Q: What does DFT-HSE06 give for the (112̄0) surface of La₃Pd₂Ag intermetallic (R3̄c, no. 167) (11.5 Å thin film)?
A: The theoretical E_gap is 0.0 eV.